First-principles data

DFT-r2SCAN gives TaTi4Tl3 (space group Cmmm) (remark: doubtful: it includes the strain energy of another functional's geometry) an energy relative to the composition-weighted average of Ti5Tl3 and Ta5Tl3 in their Cmmm forms of -68.37 meV/atom.